Computed values

According to a mean-field microkinetic model on r2SCAN+rVV10//rev-vdW-DF2 (worse than guessing on published processes), thermal ALD of Cu on Cu(111) from [CuCl]3, then AlH3(N(CH3)3) (doses: 10 Pa for 2 s then 100 Pa for 10 s, with 5 s purges) (remark: this model missed its lab check; growth may be false or begin too cold, as the functionals may put it too far downhill; unlimited, CVD-like growth from an endless supply of gas, off the film's composition; the co-reactant alone keeps depositing its own metal) has a net number of Cu atoms deposited per unit area per cycle at 200 °C of 110 atoms/nm², a net number of Cu atoms deposited per unit area per cycle at 300 °C of 110 atoms/nm² and a net number of Cu atoms deposited per unit area per cycle at 400 °C of 110 atoms/nm².